DFT results

DFT-PBEsol predicts that orthorhombic Hf3ZrTi2Ag6 (space group Cmm2) has a bulk modulus B_0 of 130 GPa.
r2SCANh gives a Na substitutional on Sn in černýite (Cu2CdSnS4) (1 out of 4) (remark: doubtful: the moment doesn't fit the electron count, so bands are partly filled on this k-mesh) a calculated maximum bandgap in the neighbourhood of the Fermi energy of 0.620 eV, a calculated energy gap between occupied and unoccupied states of 0.000 eV, a net μ_spin per cell of 0.750 Bohr magnetons and a maximum site-projected spin moment of 0.064 Bohr magnetons. Experimentally, undoped Cu2CdSnS4 (I-42m) has a band gap of 1.37 eV.
DFT-PBEsol gives a P substitutional on S (site 1 of 2) in monoclinic ordered PbS0.6Se0.4 (space group C2/m) (1 out of 9) a substitutional energy of 1.79 eV.
DFT-r2SCAN predicts that the (10-10) surface of ZnTe (space group P63mc) (11.1 Å film) has a calculated smallest valence-to-conduction band gap at the same k-point of 1.750 eV. When bulk ZnTe (sphalerite, F-43m) is measured, the band gap is 2.25 eV (at Γ).
DFT-HSE06 predicts that the hexagonal KCuTe (11-20) surface (space group P-6m2) (thickness t = 19.7 Å) has a surface energy σ of 0.33 J/m².
DFT-HSE06 predicts that monoclinic Rb3RhClF5 (space group Cm) has a calculated band gap E_g of 4.27 eV.
DFT-HSE06 gives the (11-20) surface of LaIrNi2 (space group R3m) (6.3 Å film) a density of states within about 0.2 eV of the Fermi energy of 0.639 states/eV per atom.
DFT (LDA) gives a neutral Ba vacancy in BaCaAu2Sb2 (space group P-3m1) (24-atom cell) a calculated energy gap between occupied and unoccupied states of 0.000 eV.
PBEsol+U+SOC predicts that a (100) film of YHfSb (ca. 8 Å thick, in the ordered crystal's own setting) has a density of states within about 0.2 eV of the Fermi energy of 1.200 states/eV per atom.
HISS predicts that the rhombohedral PtAg2Cu4 (11-20) surface (space group R3m) (thickness t = 4.1 Å) (remark: doubtful: it includes the strain energy of another functional's geometry) has a surface energy σ of 1.37 J/m².
SCAN+rVV10 predicts that a neutral O interstitial in H4CoO2Br2 (space group C2/m) (27-atom cell) has a net μ_spin per cell of 9.001 Bohr magnetons and a maximum site-projected spin moment of 2.649 Bohr magnetons.
PET-MAD-S 1.6 (machine-learned potential) gives a neutral La-on-Sn antisite in tetragonal La2SnGe2 (space group P4/mbm) (30-atom supercell, referenced to the pure elements) a formation energy of 0.11 eV.
r2SCAN+D3(BJ)-ATM gives the tetragonal Mg2RhAu (110) surface (space group P4/mmm) (thickness t = 6.9 Å) a WF of 4.25 eV.
DFT-PBEsol predicts that a neutral Al-site vacancy (next to 4 Al, 2 B and 8 Ru) in tetragonal Ru4Al3B2 (space group P4/mmm) (36-atom supercell, referenced to the pure elements) has a formation energy of 3.14 eV.
rVV10 predicts that Nb3W9S16Cl2Te6 (space group Cm) (far pair) (remark: doubtful: the cells may differ in a second way, such as a distortion that only some of them made, so their differences needn't come from the stated change) has a pair association energy (negative favors association) of -0.951 eV.
DFT-r2SCAN gives a neutral Zn-site vacancy (site 2 of 2) in monoclinic HZn2BO4 (space group P21) (32-atom simulation cell) a net μ_spin per cell of 2 Bohr magnetons and a maximum site-projected spin moment of 0.326 Bohr magnetons.
r2SCAN+D3(BJ) gives a neutral P-site vacancy (site 1 of 2) in triclinic In6NP2As3 (space group P1) (24-atom supercell, referenced to the pure elements) a formation energy of 2.00 eV.
DFT-r2SCAN predicts that an O substitutional on N in cubic Co8N (space group Fm-3m) (1 out of 4) has a density of states within about 0.4 eV of the Fermi energy of 0.792 states/eV per atom, a spin polarization near the Fermi level of -66.80 %, a net μ_spin per cell of 55.09 Bohr magnetons and a maximum site-projected spin moment of 2.058 Bohr magnetons.
EAM (force field) gives the orthorhombic AgCu3 (001) surface (space group Imma) (thickness t = 22.1 Å) a surface energy σ of 0.96 J/m².
DFT-HSE06 predicts that monoclinic Sr4HfTi3O11 (space group Pm) (remark: doubtful: it includes the strain energy of another functional's geometry) has a ΔH_f of -3.17 eV per atom.
DFT (LDA) gives the (110) surface of MgCdSSe (space group Pmn21) (10.8 Å film) (remark: doubtful: it includes the strain energy of another functional's geometry) a surface energy σ of 0.48 J/m².
DFT-HSE06 predicts that the hexagonal ScAuIn (11-20) surface (space group P-6m2) (thickness t = 9.3 Å) has a calculated band gap E_g of 0.00 eV.
DFT-HSE06 predicts that triclinic La3Y2ScTe6 (space group P-1) has a density of states within about 0.4 eV of the Fermi energy of 0.519 states/eV per atom.
PET-OMAD-S+D3(BJ) (machine-learned potential) predicts that trigonal ordered CdTe0.125Se0.5S0.375 (space group P3m1) has a volume of 26.6 A^3/atom.
DFT-PBEsol predicts that Al7GeC4O4 (space group R3m) (middle pair) (remark: doubtful) has a pair association energy (negative favors association) of -1.232 eV.
r2SCAN+SOC gives a neutral Ag-site vacancy (site 3 of 4) in orthorhombic Ag5In2Sn (space group Pmmm) (32-atom supercell, referenced to the pure elements) (remark: doubtful: it includes the strain energy of another functional's geometry) a formation energy of 0.34 eV.
DFT-PBEsol gives a Li substitutional on Mg in cubic MgCeNi4 (space group F-43m) (1 out of 8) a substitutional energy of 0.34 eV.
DFT-r2SCAN gives cubic CoRh15Al16 (space group Fm-3m) a density of states within about 0.4 eV of the Fermi energy of 0.311 states/eV per atom.
DFT-HSE06 predicts that the tetragonal ordered NaIn0.5Ga0.5Se2 (100) surface (space group I-4) (thickness t = 16.8 Å) has a mean distance to the closest neighbouring atom of 2.536 Å, a vertical distance between the film's topmost and bottommost nuclei of 16.42 Å and a min. internuclear distance of 2.310 Å.
MACE-MPA-0 (machine-learned potential) predicts that orthorhombic K2Pd2CoS4 (space group Fmmm) has a softest optical mode frequency at q = 0 (negative if unstable) of 62.71 1/cm.
N12-SX gives the triclinic Na3LiWO5 (110) surface (space group P-1) (thickness t = 8.7 Å) a calculated band gap E_g of 4.93 eV.
HLE16 predicts that KSnBr3 (space group Cmcm) has a calculated smallest valence-to-conduction band gap at the same k-point of 3.174 eV.